First-principles data

| Compound | Symmetry | Case | Method | Remark | Result |
|---|---|---|---|---|---|
| Cl impurity in a Σ3 [1-10](112) symmetric tilt boundary of FCC Ir | - | boundary loaded with 1.38 solute atoms per nm² | PBEsol | the same calculation in r2SCAN missed its lab check | impurity segregation energy at its preferred segregation site, relative to its preferred site in bulk iridium (negative if bound) -1.61 eV |
| zinc-blende Si0.5Ge0.5 | - | Mn at the Si position (Mn_Si), ordered alloy, total magnetic moment 3 μB for q = 0 and 4 μB for q = -1 | HSE06 | may be a broken-symmetry spin state; such values missed their lab check | structural relaxation energy of the q = 0 state from the atomic positions of the q = -1 state 0.07 eV; Huang–Rhys factor in charge state 0, starting from the geometry of charge state -1 5.5; effective vibrational energy ħΩ of the charge 0 state along the 0/-1 configuration coordinate 14 meV; structural relaxation energy of the q = -1 state from the atomic positions of the q = 0 state 0.08 eV; Huang–Rhys factor in charge state -1, starting from the geometry of charge state 0 6.1; effective vibrational energy ħΩ of the charge -1 state along the 0/-1 configuration coordinate 14 meV |
| neutral Li atom interacting with a neutral Xe atom in vacuum | - | state: lowest found, energy reference: free atoms | scalar-relativistic r2SCAN | not checked against measurements | interatomic potential energy U(r) at r = 0.1 Å 10757.8 eV; interatomic potential energy U(r) at r = 0.125 Å 7446.1 eV; interatomic potential energy U(r) at r = 0.15 Å 5450.0 eV; interatomic potential energy U(r) at r = 0.2 Å 3235.6 eV; interatomic potential energy U(r) at r = 0.25 Å 2055.4 eV; interatomic potential energy U(r) at r = 0.3 Å 1366.4 eV |
| Co(0001), with a full layer of H in fcc hollows | - | - | r2SCAN+rVV10 | - | WF 4.83 eV |
| Be-doped polar orthorhombic ZrO2 (Pca2₁) with Be on 3.12% of cation sites and charge-compensating vacancies on 1.56% of O sites | - | mechanically free, single Zr31BeO63 SQS, monodomain, long axis as 1, polarization as 3, sign of P taken from the fluorite reference | LDA | not checked against measurements | elastic modulus C11 368 GPa; elastic modulus C22 364 GPa; elastic modulus C33 337 GPa; elastic modulus C23 112 GPa; elastic modulus C13 133 GPa; elastic modulus C12 160 GPa |
| β-Si3N4 | P63/m, no. 176 | C at the Si position next to O at the N position (C_Si–O_N), charge 0, spin 1/2, on the N site with 3 Si at a mean 1.73 Å, about Cs symmetry, nucleus: Si with 4 N at 1.73 to 1.78 Å, 2.9 Å from the atom with the most spin, mean of 2 alike | DD-PBE0 on HSE06 geometries | - | site spin magnetisation (Voronoi-cell integration) 0.024 electrons |
| sinoite (Si2N2O) | - | N vacancy defect (v_N), charge 0, spin 1/2, about C1 symmetry, nucleus: O with 2 Si at 1.62 to 1.63 Å, 1.62 Å from the atom with the most spin | HSE06 | a lower, rearranged state exists; the state is in doubt | ¹⁷O isotropic hyperfine coupling constant -45.3 MHz; b(¹⁷O) in A∥ = a + 2b -10.3 MHz; ¹⁷O nuclear quadrupole coupling e²Qq/h -4.97 MHz; nuclear quadrupole coupling asymmetry η 0.28; site spin magnetisation (Voronoi-cell integration) 0.064 electrons; N_s↑ − N_s↓ in the atom's PAW sphere 0.005 electrons |
| O-site N in amorphous In-Ga mixed oxide ([In]:[Ga] = 1:1) | - | 3-fold O site, pre-defect distances 1.84/1.86 Å to Ga and 2.08 Å to In | HSE06 (relaxed in HSE06) | a learned potential made the glass; not checked against measurements, and a related check on crystals missed; one site in one model | energy of reaction of ½N2 with the oxygen vacancy of charge 0 to give a filled site of charge -1 (Fermi level at the bottom of the conduction band, negative if energetically favourable) 0.52 eV; energy of reaction of ½N2 with the oxygen vacancy of charge +2 to give a filled site of charge -1 (Fermi level at the bottom of the conduction band, negative if energetically favourable) 1.23 eV |
| reaction W(CH3)2* + O* → W(CH2)(CH3)* + OH* on the W(110) surface | - | - | RPBE//rev-vdW-DF2 | this method puts whole depositions too far uphill | energy change of the surface reaction, each species adsorbed on its own 1.28 eV |
| amorphous ternary oxide containing gallium and zinc in a mole ratio of 1 to 1 | - | Zn atom (neighbours O at 1.96, 2.04 and 2.35 Å; H at 1.60 Å; nearest metal Ga at 2.64 Å; 1.6 Å from the defect) at an O vacancy holding one H (charge -1; as H on metal; the missing O was bonded to 1 Ga and 3 Zn; nearest metals Ga at 1.5 Å, Zn at 1.7 Å, Zn at 1.8 Å, Zn at 2.0 Å and Ga at 3.3 Å) | LAK ΔSCF on r2SCAN geometries | not checked against measurements; a learned potential made the glass; metals trap two of the electrons, and in HSE06 such forms are almost never as stable as charge +1; without the cell's charged background, about 0.2 eV higher per unit of positive charge | ΔBE(Zn 2p) relative to the Zn mean in the defect-free film 0.56 eV |
| amorphous InGaZnO4 of low density (4.75 g/cm³) | - | O atom (bonded to 3 In; to 3 In and 1 Zn without the defect; 2.72 Å from the defect) at an O vacancy holding one H (charge -1; as H on metal; the missing O was bonded to 1 In, 2 Ga and 1 Zn; nearest metals Ga at 1.9 Å, Ga at 2.2 Å, In at 2.3 Å, Ga at 2.9 Å and Zn at 3.0 Å) | LAK on r2SCAN geometries | such values missed their lab check; a learned potential made the glass; metals trap two of the electrons, and in HSE06 such forms are almost never as stable as charge +1 | ¹⁷O quadrupole coupling constant (C_Q) -2.52 MHz |
| (0001) surface of rhenium carrying 1.0 Cl per nm² on the terrace | - | etch step *ReCl3 + *Cl → ReCl4(g) (the Re is an adatom, and takes Cl from the terrace), cell area 1.05 nm² | transition-state theory on rev-vdW-DF2//r2SCAN+rVV10 | not checked against measurements; a higher saddle may lie on the way; the products lie above the transition state | log10 of the first-order rate constant k (s⁻¹) for crossing the barrier at 25 °C 1.5; log10 of the first-order rate constant k (s⁻¹) for crossing the barrier at 250 °C 6.5; log10 of the first-order rate constant k (s⁻¹) for crossing the barrier at 600 °C 9.1 |
| α-cristobalite SiO2(101) with 4.9 OCH3 per nm² | - | band of the antisymmetric deformation of CH3 bonded to O (mixed with the umbrella of CH3 bonded to O; 16 modes per cell), 1.6 nm² cell | r2SCAN+rVV10 | such values missed their lab check in r2SCAN+rVV10 | harmonic vibrational frequency of the band's lowest mode 1482 cm^-1; upper end of the band's harmonic frequency range 1504 cm^-1; harmonic vibrational wavenumber for light polarised along the surface normal 1484 cm^-1; harmonic wavenumber for an electric field parallel to the surface 1492 cm^-1 |
| the gas-phase abstraction Al(CH3CH(CH3)O)(CH3)2 + OH → Al(CH3CH(CH2)O)(CH3)2 + H2O | - | - | PW6B95-D3(BJ)//ωB97X-D3(BJ) | the same calculation in ωB97M-V missed its lab check on activation energies; the saddle lies below the separated products | activation enthalpy at 298 K relative to the separated reactants on the doublet surface -95.9 kJ/mol |
| the reaction Co(PF3)2* → Co(PF3)* + PF3* on Si-terminated CoSi2(111) | - | - | rev-vdW-DF2 | this method missed its lab check | activation energy (E_a) relative to the adsorbed reactant state 0.82 eV |
| Si–Si bond rupture in aqueous medium with OH⁻ as the etching species (silicon represented by the cluster Si(OH)3–SiH3) | - | 1 M etchant, 3 more waters treated explicitly, associative channel | ωB97M-V/SMD//B3LYP-D4 | this method missed its lab check | reactant-complex free energy at 25 °C, referenced to the free reactants -14.1 kJ/mol; ΔG_TS1 referenced to the separate reactants (Si–O bond making and H transfer, T = 25 °C) 31.3 kJ/mol; free-energy difference at 25 °C (first intermediate, an adduct, minus separated reactants) 12.2 kJ/mol; G_rel of the second TS (Si–Si bond rupture, 25 °C, zero at the isolated reactants) 14.7 kJ/mol; G(INT2) − G(separated reactants) at 25 °C (bond broken, new group on the center) -25.1 kJ/mol; free energy of the third activated complex (H transfer) relative to the sum of the individual reactant free energies at 25 °C -19.0 kJ/mol |
| the gas-phase reaction SnCl3(OiPr) → SnHCl3 + Me2CO | - | - | transition-state theory on CCSD(T)//PBE0-D3(BJ) | not checked against measurements | log10 of the first-order rate coefficient at the high-pressure limit, in s⁻¹, at 200 °C -8.7; log10 of the first-order rate coefficient at the high-pressure limit, in s⁻¹, at 300 °C -4.9; log10 of the first-order rate coefficient at the high-pressure limit, in s⁻¹, at 400 °C -2.2 |
| amorphous ternary oxide containing indium and gallium in a mole ratio of 1 to 5 | - | In atom (bonded to 5 O; 3.82 Å from the defect) at an O vacancy (charge +2; the missing O was bonded to 3 Ga; nearest metals Ga at 1.7 Å, Ga at 2.1 Å, Ga at 2.2 Å, Ga at 2.4 Å and Ga at 3.2 Å) | r2SCAN | such values missed their lab check, which had only other elements; a learned potential made the glass | C_Q(¹¹⁵In) -288 MHz; asymmetry parameter of the nuclear quadrupole interaction 0.70 |
| amorphous ternary oxide containing indium and gallium in a mole ratio of 3 to 1 | - | O atom (neighbours Ga at 1.88 Å (which has 5 O), In at 2.13 Å (4 O), In at 2.15 Å (7 O); 3.18 Å from the defect) at interstitial H (charge -1; as H on metal; nearest metals In at 1.8 Å, In at 2.0 Å, Ga at 3.3 Å, Ga at 3.4 Å and Ga at 3.5 Å) | r2SCAN | such values missed their lab check; a learned potential made the glass; usually not the lowest form at this charge; includes a lasting rearrangement of the glass | ¹⁷O quadrupole coupling constant (C_Q) 5.05 MHz; asymmetry parameter of the nuclear quadrupole interaction 0.27 |
| amorphous Ga-Zn oxide (Ga:Zn = 2:1) | - | Zn atom (bonded to 5 O; 3.58 Å from the defect) at an O vacancy holding one H (charge +1; as H on metal; the missing O was bonded to 3 Ga; nearest metals Ga at 1.9 Å, Ga at 2.4 Å, Ga at 2.6 Å, Ga at 3.0 Å and Zn at 3.3 Å) | LAK on r2SCAN geometries | such values missed their lab check; a learned potential made the glass; includes a lasting rearrangement of the glass | ⁶⁷Zn quadrupolar coupling constant C_Q 29.8 MHz |
| amorphous ternary oxide containing indium and gallium in a mole ratio of 1 to 2 | - | Ga atom (neighbours O at 1.84, 1.85 and 1.87 Å; nearest metal Ga at 2.75 Å; 1.77 Å from the defect) with the most spin in its sphere at an O vacancy (charge +1; the missing O was bonded to 2 In and 2 Ga; nearest metals Ga at 1.8 Å, In at 2.1 Å, In at 2.2 Å, Ga at 2.5 Å and Ga at 3.8 Å) | HSE06 on r2SCAN geometries | not checked against measurements; a learned potential made the glass; this method's Ga and In couplings were 30 to 70% too small in two measured radicals; the isotropic part lacks core polarization; this form is never the stable one in HSE06 | Ga-69 isotropic HFCC 1497 MHz; smallest-magnitude ⁶⁹Ga A-tensor principal value 1431 MHz; ⁶⁹Ga HFC tensor principal value of intermediate magnitude 1437 MHz; principal value of A(⁶⁹Ga) with the largest magnitude 1624 MHz |
| trigonal YOF | - | S at the O position (S_O) | G0W0 from r2SCAN + r2SCAN relaxation energies | a charge may not be stable; the carriers may be the host's own; the host's gap may be too narrow; the carriers probably lie mostly on the host's atoms; not converged with the cell's size; not checked against measurements | trap level E_t − E_v (3-/2-) 7.21 eV |
| gaseous SbF2 | - | name: antimony difluoride | ωB97M-V//ωB97X-D3(BJ) | not checked against measurements | VIE 8.76 eV; adiabatic ionisation energy 8.65 eV; vertical electron affinity (VEA) 1.24 eV; EA_ad 1.41 eV; vertical detachment energy of the anion 1.52 eV |
| NiAl | Pm-3m | step along [010] on the Al-ended (100) surface, unreconstructed, one layer high, from the vicinal (201) surface with terraces 5.7 Å wide, second lowest-energy edge termination in PBEsol at midway chemical potentials, whose least coordinated atom is Al with 6 neighbours, with 0.5 more Al atoms per period than the crystal and its terraces would have | r2SCAN+rVV10 on rescaled PBEsol geometries | such dipoles came out smaller than the few measured ones | dipole moment per step-edge period μ_step (positive for a work function decrease) -0.231 D |
| gas-phase dissociation SnMe3Ph⁻ → SnMe2Ph⁻ + CH3 | - | - | ωB97M-V//ωB97X-D3(BJ) | not checked against measurements; the ion is at best metastable | D(0 K) 0.54 eV |
| Si(100)-(2×1) with the dangling bond of every dimer atom saturated by one H | - | O atom (in H2O, which has no bond to the surface; bonded to 2 H; donating an H bond to O) of reacted H2O2 (split into O (on Si) and H2O (with no bond to the surface)), areal coverage of 0.85 per square nanometer | HSE06 ΔSCF on r2SCAN+rVV10 geometries | other products may be lower | O 1s BE (vs. E_vac of the adsorbate-free surface, one-point calibration to experiment) 537.67 eV |
| Y/Gd co-doped ZrO2 (6.25/6.25 cat.%, antipolar o-phase, Pbca) with 3.12% of its O sites vacant for charge balance | - | fully relaxed, single Zr28Y2Gd2O62 SQS | PBEsol | not checked against measurements | smallest pseudocubic lattice constant 5.091 angstrom; intermediate pseudocubic lattice constant 5.134 angstrom; longest pseudocubic lattice constant 5.226 angstrom |
| neutral F atom interacting with a neutral Bi atom in vacuum | - | lowest-lying state found, central collision (b = 0), energy in the centre-of-mass frame | scalar-relativistic ωB97M-V | not checked against measurements | turning-point distance for a collision energy of 300 eV 0.750 angstrom; turning-point distance for a collision energy of 1000 eV 0.527 angstrom; turning-point distance for a collision energy of 3000 eV 0.3574 angstrom |
| clean (111) facet of Cu | - | reaction TaCl5 → TaCl4* + Cl* at a full inhibitor layer of aniline (bound by aniline → C6H6N* + ½ H2; 5.4 per nm²), less one molecule per cell,, surface cell area 1.48 nm², p = 10 Pa | transition-state theory on rev-vdW-DF2//r2SCAN+rVV10 | not checked against measurements; from a constrained structure, not a true saddle; the product can fall back, so it assumes a further step that takes 1 s; the top may be a constrained point on the way into the layer; with estimated vibrations | lg(r_net / s⁻¹) per site, competing pathways excluded, T = 250 °C -30.7; lg(r_net / s⁻¹) per site, competing pathways excluded, T = 400 °C -26.7; lg(r_net / s⁻¹) per site, competing pathways excluded, T = 550 °C -24.1 |
| antipolar orthorhombic (Pbca) Hf0.5Zr0.5O2 with Al on 6.25% of the cation sites and compensating vacancies on 1.56% of the O sites | - | clamped to the polar phase's (001) plane at 0% biaxial strain, in its own lowest orientation, one quasi-random Hf15Zr15Al2O63 cell | PBEsol | not checked against measurements | smallest pseudocubic lattice constant 4.995 angstrom; intermediate pseudocubic lattice constant 5.014 angstrom; longest pseudocubic lattice constant 5.230 angstrom |
| reaction SnCl3(OSiH3)(g) → SnCl2(OSiH3)(g) + Cl(g) | - | - | PBE0-D3(BJ)//ωB97X-D3(BJ) | not checked against measurements | ΔE_diss(0 K) 3.53 eV |
| the gas-phase dissociative electron attachment e⁻ + MoO2Cl2(py) → MoO2Cl(py)⁻ + Cl | - | py: pyridine | PBE0-D3(BJ)//ωB97X-D3(BJ) | not checked against measurements | thermodynamic threshold (T = 0 K) 1.51 eV |